Computed values

Compound & Symmetry & Functional & net magnetization [μB/atom] \\
\hline
CaLa2RhO6 & R-3 & r2SCAN & 0.1 \\